Simulation summary

We ran binary-encounter-Bethe (BEB) theory on G0W0 levels//ωB97X-D3(BJ) on gaseous AlHCl (name: chlorohydridoaluminium) (remark: not checked against measurements) and found that its total EI cross section (10 eV) is 0.230 Å², its total EI cross section (12 eV) is 0.542 Å², its total EI cross section (15 eV) is 1.75 Å², its total EI cross section (20 eV) is 3.76 Å², its total EI cross section (30 eV) is 6.01 Å² and its total EI cross section (50 eV) is 7.35 Å². When gaseous TiH(NHMe)3 (name: hydridotris(methylamido)titanium) is calculated with binary-encounter-Bethe (BEB) theory on G0W0 levels//ωB97X-D3(BJ) (remark: not checked against measurements), the total EI cross section (10 eV) is 0.489 Å², the total EI cross section (12 eV) is 1.71 Å², the total EI cross section (15 eV) is 4.08 Å², the total EI cross section (20 eV) is 8.96 Å², the total EI cross section (30 eV) is 15.7 Å² and the total EI cross section (50 eV) is 21.1 Å². When gaseous SeCl(OiPr) (name: chloro(isopropoxo)selenium) is calculated with binary-encounter-Bethe (BEB) theory on G0W0 levels//ωB97X-D3(BJ) (remark: not checked against measurements), the total EI cross section (10 eV) is 0.229 Å², the total EI cross section (12 eV) is 0.753 Å², the total EI cross section (15 eV) is 2.62 Å², the total EI cross section (20 eV) is 6.63 Å², the total EI cross section (30 eV) is 12.4 Å² and the total EI cross section (50 eV) is 17.0 Å². When gaseous AlMe2(vinyl) (name: dimethyl(vinyl)aluminium) is calculated with binary-encounter-Bethe (BEB) theory on Hartree-Fock orbitals with an ωB97M-V threshold (remark: not checked against measurements), the total EI cross section (10 eV) is 0.0304 Å² and the total EI cross section (12 eV) is 0.781 Å². When gaseous B(OMe) (name: methoxoboron) is calculated with binary-encounter-Bethe (BEB) theory on G0W0 levels//ωB97X-D3(BJ) (remark: not checked against measurements), the total EI cross section (10 eV) is 0.0974 Å², the total EI cross section (12 eV) is 0.442 Å², the total EI cross section (15 eV) is 1.03 Å², the total EI cross section (20 eV) is 2.24 Å², the total EI cross section (30 eV) is 4.21 Å² and the total EI cross section (50 eV) is 5.92 Å². We ran binary-encounter-Bethe (BEB) theory on Hartree-Fock orbitals with an ωB97M-V threshold on gaseous RuS3 (name: ruthenium trisulfide) (remark: not checked against measurements) and found that its total EI cross section (10 eV) is 0.0688 Å². When gaseous Zr(NCO)(NMe2)3 (name: tris(dimethylamido)(isocyanato)zirconium) is calculated with binary-encounter-Bethe (BEB) theory on Hartree-Fock orbitals with an ωB97M-V threshold (remark: not checked against measurements), the total EI cross section (10 eV) is 1.01 Å², the total EI cross section (12 eV) is 2.19 Å², the total EI cross section (15 eV) is 4.62 Å², the total EI cross section (20 eV) is 10.7 Å², the total EI cross section (30 eV) is 20.5 Å² and the total EI cross section (50 eV) is 29.1 Å². When gaseous V(SiMe3)Cl3 (name: trichloro(trimethylsilyl)vanadium) is calculated with binary-encounter-Bethe (BEB) theory on Hartree-Fock orbitals with an ωB97M-V threshold (remark: not checked against measurements), the total EI cross section (10 eV) is 0.134 Å², the total EI cross section (12 eV) is 0.361 Å², the total EI cross section (15 eV) is 2.29 Å², the total EI cross section (20 eV) is 7.83 Å², the total EI cross section (30 eV) is 15.5 Å² and the total EI cross section (50 eV) is 21.9 Å². We ran binary-encounter-Bethe (BEB) theory on G0W0 levels//ωB97X-D3(BJ) on gaseous Al(OEt)2 (name: diethoxoaluminium) (remark: not checked against measurements) and found that its total EI cross section (10 eV) is 0.231 Å², its total EI cross section (12 eV) is 0.874 Å², its total EI cross section (15 eV) is 2.61 Å², its total EI cross section (20 eV) is 6.58 Å², its total EI cross section (30 eV) is 12.4 Å² and its total EI cross section (50 eV) is 17.2 Å². When gaseous BMe2(OPh) (name: dimethyl(phenoxy)borane) is calculated with binary-encounter-Bethe (BEB) theory on G0W0 levels//ωB97X-D3(BJ) (remark: not checked against measurements), the total EI cross section (10 eV) is 0.273 Å², the total EI cross section (12 eV) is 1.04 Å², the total EI cross section (15 eV) is 3.23 Å², the total EI cross section (20 eV) is 8.36 Å², the total EI cross section (30 eV) is 16.0 Å² and the total EI cross section (50 eV) is 22.2 Å². When gaseous CrMe2 (name: dimethylchromium) is calculated with binary-encounter-Bethe (BEB) theory on G0W0 levels//ωB97X-D3(BJ) (remark: not checked against measurements), the total EI cross section (10 eV) is 0.325 Å², the total EI cross section (12 eV) is 1.09 Å², the total EI cross section (15 eV) is 2.61 Å², the total EI cross section (20 eV) is 5.24 Å², the total EI cross section (30 eV) is 8.69 Å² and the total EI cross section (50 eV) is 11.2 Å². We ran binary-encounter-Bethe (BEB) theory on G0W0 levels//ωB97X-D3(BJ) on gaseous CoCl2(PH3) (name: dichloro(phosphine)cobalt) (remark: not checked against measurements) and found that its total EI cross section (10 eV) is 0.00106 Å², its total EI cross section (12 eV) is 0.508 Å², its total EI cross section (15 eV) is 2.32 Å², its total EI cross section (20 eV) is 5.47 Å², its total EI cross section (30 eV) is 9.84 Å² and its total EI cross section (50 eV) is 13.5 Å².